First-principles data

At the PBEsol level, orthorhombic LaAg<sub>3</sub>Si<sub>2</sub> (space group Cmmm, no. 65) (on the lattice of LaAg3Al2) shows a resistivity at 300 K of 29.9 μΩ cm.
According to PBEsol, trigonal Lu<sub>2</sub>AuCuGe<sub>2</sub> (space group P3m1, no. 156) (on the lattice of Y2AuCuGe2) (remark: doubtful) has a resistivity at 300 K of 57.7 μΩ cm.
At the PBEsol level, trigonal ZrMoN (space group P31m, no. 157) shows a resistivity at 300 K of 35.6 μΩ cm.
At the r2SCAN level, orthorhombic Nb<sub>6</sub>TaAl (space group Cmmm, no. 65) shows a resistivity at 300 K of 71.7 μΩ cm.
According to PBEsol, orthorhombic PtNi<sub>3</sub>Ge<sub>2</sub>Si<sub>2</sub> (space group Amm2, no. 38) has a resistivity at 300 K of 15.5 μΩ cm.
According to PBEsol, orthorhombic Pt<sub>2</sub>NiGe (space group Fmmm, no. 69) (remark: doubtful) has a resistivity at 300 K of 41.6 μΩ cm.
According to PBEsol, Nb3W5 (space group Cmmm) has a resistivity at 300 K of 3.8 μΩ cm.
According to r2SCAN, hexagonal LaAl (space group P6<sub>3</sub>/mmc, no. 194) has a resistivity at 300 K of 65.6 μΩ cm.